## a-Al₂O₃ slab with 7.2 surface OH per nm², reaction Ru(tmm)(CO)3 → Ru(tmm)(CO)2* + CO (Ru(tmm)(CO)3 = tricarbonyl(trimethylenemethane)ruthenium) at a full inhibitor layer of (dimethylamino)trimethylsilane (bound by SiMe3(NMe2) + H* → SiC3H9* + C2H7N; 2.7 per nm²), 1.11 nm² periodic slab model
rev-vdW-DF2//r2SCAN+rVV10 results
remark: not checked against measurements; one patch of a glass that a learned potential made; the slab has a lower form
reaction energy between isolated reactants and isolated products: 2.28 eV

## gallium nitride, Ti in an interstitial position, charge +3, spin 1/2, about Cs symmetry, nucleus: Ga with 4 N at 1.93 to 2.05 Å, 4.2 Å from the atom with the most spin, mean of 2 alike
PBEsol on HSE06 geometries results
⁶⁹Ga quadrupolar coupling constant CQ: 26.5 MHz
Voronoi atomic spin population ρ: 0.001 electrons

## bixbyite In2O3 (Ia-3), vacancy of In, charge 0, spin 1/2, on the In site with 6 O at a mean 2.19 Å, about C2 symmetry, nucleus: In with 6 O at 2.13 to 2.47 Å, 2.47 Å from the atom with the most spin, mean of 2 alike
PBEsol on HSE06 geometries results
¹¹⁵In nuclear quadrupole coupling constant: 200 MHz
Voronoi atomic spin population ρ: -0.001 electrons

## amorphous oxide of In and Ga in the atomic ratio 3:1, Ga atom (neighbours O at 1.94, 1.95, 1.95 and 1.98 Å; H at 1.66 Å; nearest metal In at 2.96 Å; 1.66 Å from the defect) at an O vacancy holding two H (charge 0; as two H on metals; the missing O was bonded to 2 In and 2 Ga; nearest metals Ga at 2.1 Å, In at 2.1 Å, Ga at 2.2 Å, In at 2.5 Å and Ga at 3.3 Å)
HSE06 on r2SCAN geometries results
remark: such values missed their lab check; a learned potential made the glass
quadrupole interaction constant C_Q of the ⁷¹Ga nucleus: 22.8 MHz
quadrupolar asymmetry parameter ηQ: 0.35

## pristine (100) facet of Cu, ordered monolayer of the phosphonic acid C6H7O3P (R-PO(OH)2 → RPO3H* + ½ H2, R = phenyl), Γ = 5.26 molecules nm⁻², 2/cell
r2SCAN+rVV10 on rev-vdW-DF2 geometries results
remark: this kind of calculation missed its lab check; such changes were mostly too negative; a proton has passed between the heads, so the equation gives their average form
coating-induced work function change: -1.70 eV

## gas-phase dissociation SnMe3F → SnMe3 + F
B2GP-PLYP-D3(BJ)//ωB97X-D3(BJ) results
remark: not checked against measurements
D_0: 5.30 eV

## isolated neutral N–Nb diatomic system, for the lowest-energy unrestricted determinant found
scalar-relativistic Hartree-Fock results
remark: unlike r2SCAN's
number of spin-up minus spin-down electrons with the atoms 0.7 Å apart: 4
number of spin-up minus spin-down electrons with the atoms 0.8 Å apart: 4
number of spin-up minus spin-down electrons with the atoms 0.9 Å apart: 2
number of spin-up minus spin-down electrons with the atoms 1 Å apart: 2

## wurtzite Ga0.75Sc0.25N with Gd on 12.5% of the cation sites, stress-free, one quasi-random Ga30Sc12Gd6N48 cell
r2SCAN+rVV10 results
ECN(Ga): 3.9
mean bond distance of Ga to its bonded neighbours: 1.966 angstrom
ECN(Gd): 4.1
mean bond distance of Gd to its bonded neighbours: 2.253 angstrom
ECN(Sc): 4.0
mean bond distance of Sc to its bonded neighbours: 2.091 angstrom

## Mo(CO)₅⁻ + H₂O channel of dissociative attachment to Mo(CO)₅(OH₂) in the gas phase
ωB97M-V//ωB97X-D3(BJ) results
remark: not checked against measurements
thermochemical threshold Eth(0 K): -1.02 eV

## clean Ge(001) 2×1, reaction GeH4(g) → GeH3* + H* (dissociative adsorption; GeH3 goes to the Ge atom and H to the Si atom) at the two atoms of one dimer (bare Ge and bare Si), 2.56 nm² simulation cell
transition-state theory on RPBE//r2SCAN+rVV10 results
remark: r2SCAN+rVV10 missed its lab check on barriers
log10 of the number of barrier crossings per second per free site from the gas at 1 Torr, 300 °C: -2.0
log10 of the number of barrier crossings per second per free site from the gas at 1 Torr, 400 °C: -1.2
log10 of the number of barrier crossings per second per free site from the gas at 1 Torr, 500 °C: -0.7

## amorphous oxide of Ga and Zn in the atomic ratio 2:1, Zn atom (bonded to 4 O; to 3 O without the defect; 3.26 Å from the defect) at an O vacancy (charge 0; the missing O was bonded to 1 Ga and 2 Zn; nearest metals Zn at 1.3 Å, Ga at 1.8 Å, Zn at 2.8 Å, Ga at 3.0 Å and Zn at 3.1 Å)
DFT (r2SCAN) results
remark: not checked against measurements; a learned potential made the glass; includes a lasting rearrangement of the glass; with the core hole its sign may differ
Zn 1s binding energy shift without final-state effects, relative to the Zn average in the defect-free film: -0.36 eV
defect-induced initial-state shift in the Zn 1s binding energy of the same atom: -0.92 eV

## AgSb₂Y (P4/nmm), relaxed using the r2SCAN functional
DFT (PBEsol) results
ρ₀λ product along a (constant mean free path approximation): 17.0 ×10⁻¹⁶ Ω m²
ρλ along the c axis at constant λ: 66.0 ×10⁻¹⁶ Ω m²
ρλ (constant λ, from direction-averaged σ): 22.5 ×10⁻¹⁶ Ω m²